Computed values

The (001) surface of scheelite-type BaWO4 in I41/a was studied in r²SCAN (remark: on (001), next to O and W), where its energy of H2's fragments side by side in r2SCAN equals 0.82 eV.